Simulation summary

Q: What does B3LYP give for a neutral O vacancy (site 3 of 4) in HfTiGe2O8 (space group P2) (24-atom cell)?
A: The calculated maximum bandgap in the neighbourhood of the Fermi energy is 3.556 eV and the calculated electronic gap between occupied and empty levels is 3.556 eV.

Task: estimate the MEAM (force field) result for a (010)-oriented monoclinic Cu3Co surface (space group C2/m) (film thickness 3.7 Å).
Answer: surface energy 1.52 J/m²